Computed values

crystal & space group & method & real part of the refractive index for E ∥ b at 589 nm & refractive index n for 589 nm light polarised nearly normal to the b–c plane & refractive index n for 589 nm light polarised at 8° to the c axis \\
\hline
monoclinic KGeVTe$_{3}$ & P2$_{1}$/m, No. 11 & r²SCAN+rVV10 shifted to the HSE06 gap & 3.11 & 3.34 & 3.80 \\